Within r²SCAN with spin–orbit coupling, electrons in BaMo3O10 (space group P21/c) is found to have a S at carrier concentration 1e+18 cm⁻³ and T = 900 K of -727 μV K⁻¹, a S at carrier concentration 1e+19 cm⁻³ and T = 900 K of -528 μV K⁻¹, a S at carrier concentration 1e+20 cm⁻³ and T = 900 K of -329 μV K⁻¹ and a S at carrier concentration 1e+21 cm⁻³ and T = 900 K of -123 μV K⁻¹.